Computed values

| compound | case | theory | remark | result |
|---|---|---|---|---|
| hydroxylated m-ZrO₂(1̄11) at a bridging OH coverage of 4.5 nm⁻² | C atom (bonded to 2 H and 2 C; one of 2 alike) of intact adsorbed BuOH, coverage 0.75 per nm² | HSE06 ΔSCF on r²SCAN+rVV10 geometries | not checked against measurements; a bond of the surface opens | core-level C 1s binding-energy shift (relative to C bonded to 2 H and 2 C in gaseous BuOH, a mean over 2 such atoms) -0.48 eV |
| hydroxylated alpha-phase Al₂O₃ (0001) with 15.3 × 10¹⁴ bridging OH groups per cm² | C atom (bonded to H, O and 2 C; one of 3 alike) of intact adsorbed Al(OiPr)3, coverage 0.73 per nm² | r²SCAN ΔSCF on r²SCAN+rVV10 geometries | not checked against measurements | core-level C 1s binding-energy shift (relative to C bonded to H, O and 2 C in gaseous Al(OiPr)3) -1.06 eV; initial-state part of the C 1s shift (relative to C bonded to H, O and 2 C in gaseous Al(OiPr)3) -0.27 eV; final-state (screening) part of the C 1s shift (relative to C bonded to H, O and 2 C in gaseous Al(OiPr)3) -0.79 eV |